Computed values

C49 TiSi2 [Cmcm] by DFT (LDA) -> D(E) averaged from about 0.2 eV below to about 0.2 eV above EF 0.258 states/eV per atom
PdPtGeSi [P2₁/m] by DFT-PBE -> D(E) averaged from about 0.4 eV below to about 0.4 eV above EF 0.271 states/eV per atom
CdGeBr6, sheet by optB88-vdW -> conduction band minimum below the vacuum level 5.48 eV
ordered Cs₀.₅Rb₀.₅F [P4/mmm] by DFT-PBEsol -> static dielectric constant ε0 9.9
MoWGe₂Si₂ [C2/m], (110) slab, film 6.0 angstroms in thickness by DFT-r2SCAN -> theoretical Eg 0.00 eV
YGaO3 [R-3c] by SevenNet-0 (machine-learned potential) -> formation enthalpy -2.68 eV atom⁻¹
Ti2AlN [P63/mmc], neutral O interstitial, 32-atom cell by DFT-PBEsol -> D(E) averaged from about 0.4 eV below to about 0.4 eV above EF 0.416 states/eV per atom
Zn₈Cd₂S₈TeSe [Pm] by revPBE -> theoretical Eg 0.78 eV
Sn₃SSe₅ [P31m] by DFT (LDA) (remark: doubtful: it includes the strain energy of another functional's geometry) -> formation enthalpy -0.36 eV atom⁻¹
chalcopyrite GaAgS₂ [I4̄2d], (110) slab, film 8.2 angstroms in thickness by HSE06+D3(BJ)-ATM -> theoretical Eg^dir 2.782 eV [experiment: bulk GaAgS2 (I-42d): band gap = 2.73 eV]
PtAg₃Cu₄ intermetallic [R3m], (112̄0) slab, film 6.8 angstroms in thickness by DFT-PBEsol -> ⟨dNN⟩ 2.540 Å, slab thickness between the outermost nuclei 5.888 Å, closest atom–atom distance 2.364 Å
stishovite (SiO₂), point defect V_O⁰, Si-rich limit, 24-atom supercell by RPBE (remark: doubtful: it includes the strain energy of another functional's geometry) -> formation energy E_f 2.19 eV
α-quartz GeO₂, (0001) slab, film 9.4 angstroms in thickness by DFT (LDA) -> ionization energy 8.38 eV
ordered CoGe₀.₂₅Si₀.₇₅ [Pm] by DFT-PBEsol -> ρ 7.005 g/cm^3, ⟨dNN⟩ 2.270 Å, lattice parameter a 5.313 Å, b 2.929 Å, c 5.980 Å, angle between the a and c axes of the conventional cell 90.09 deg
hafnium ruthenium phosphide (HfRuP) [P31m] by DFT-PBEsol -> D(E) averaged from about 0.4 eV below to about 0.4 eV above EF 0.496 states/eV per atom
CoAgIr intermetallic [Imm2], (100) slab, film 5.4 angstroms in thickness by DFT-PBEsol -> work function φ 4.46 eV
AlBN₂, point defect Si_B in a sheet, 1/8 substitution by DFT-HSE06 -> theoretical largest spacing between adjacent energy levels near the Fermi level 2.547 eV, theoretical energy separation between the highest filled and lowest empty states 1.655 eV, M_tot per cell 1 μ_B, highest spin moment of any atom 0.101 μ_B
strontium palladium oxide (Sr₂PdO₃), (001)-oriented film, thickness of about 13 Å, with substitution of the outermost Sr by Ba by HSE06@PBE -> theoretical Eg^dir 2.292 eV
lead zirconium titanium oxide (Pb₂ZrTiO₆) [Amm2] by DFT-PBEsol -> hole effective mass mh* harmonically averaged over directions 0.546 m_0
Ag, (001) film, about 8 Å thick by DFT (LDA) -> D(E) averaged from about 0.2 eV below to about 0.2 eV above EF 0.273 states/eV per atom
Li₂AuGa intermetallic [F4̄3m], point defect Zn_Ga, 1/8 substitution by DFT-r2SCAN -> D(E) averaged from about 0.4 eV below to about 0.4 eV above EF 0.285 states/eV per atom
Sb2S3, sheet by AM05 -> ionization energy 5.92 eV
ordered Sn₀.₇₅Ge₀.₂₅O₂ [Immm], point defect In_Sn (site 2 of 2), 1/6 substitution by DFT-PBEsol -> lattice parameter a 6.288 Å, b 6.647 Å, c 6.707 Å, average nearest-neighbor distance at the 6-coordinate dopant site 2.127 Å, relative variation of the volume per atom 1.460 %
ZrHf₂CN₂ [I4mm] by DFT-PBEsol -> formation enthalpy -1.70 eV atom⁻¹